Within DFT-r2SCAN, YAu2Ga2 (Cmme) is found to have an a-axis lattice constant of 6.089 Å, a b-axis lattice constant of 6.100 Å and a cell length c of 10.54 Å. monoclinic RhAgF4 (C2/c) was studied in DFT-PBEsol, where its a-axis lattice constant equals 7.237 Å, its b-axis lattice constant equals 11.33 Å and its cell length c equals 5.338 Å. Within DFT-r2SCAN, Sb substituting for Ir in Nb3Ir (Pm-3n) (25% Sb) is found to have an a-axis lattice constant of 5.183 Å, an average nearest-neighbor distance at the 12-coordinate dopant site of 2.936 Å and a ΔV/V (per-atom volumes) of 1.915 %. Er incorporated on the Ta sublattice in tetragonal Ta2Si (I4/mcm) (substituted fraction x = 1/16) was studied in DFT-PBEsol, where its a-axis lattice constant equals 6.167 Å, its cell length c equals 5.064 Å, its average nearest-neighbor distance at the 15-coordinate dopant site equals 3.043 Å and its ΔV/V (per-atom volumes) equals 1.464 %. Sb incorporated on the As sublattice in orthorhombic BiSr5As2 (Fmmm) (substituted fraction x = 1/8) was studied in DFT-r2SCAN, where its a-axis lattice constant equals 12.25 Å, its b-axis lattice constant equals 12.23 Å, its cell length c equals 14.92 Å, its average nearest-neighbor distance at the 8-coordinate dopant site equals 3.318 Å and its ΔV/V (per-atom volumes) equals 1.404 %. triclinic In7CdP4As3Sb (P1) (middle dopant pair) was studied in DFT-r2SCAN, where its a-axis lattice constant equals 8.494 Å, its b-axis lattice constant equals 8.512 Å, its cell length c equals 14.35 Å and its shortest Cd–Cd distance equals 4.752 Å. Within DFT-PBEsol, a film, in (001) orientation, of CuAg4 (film thickness ~9 Å, {111}-oriented with respect to the parent cubic axes) is found to have an a-axis lattice constant of 4.878 Å, a b-axis lattice constant of 7.408 Å, an average nearest-neighbor distance of 2.698 Å and a thickness t measured between outermost atomic centres of 6.961 Å. monoclinic Ni9Y2La (C2/m) was studied in DFT-r2SCAN, where its a-axis lattice constant equals 8.619 Å, its b-axis lattice constant equals 4.972 Å and its cell length c equals 8.573 Å.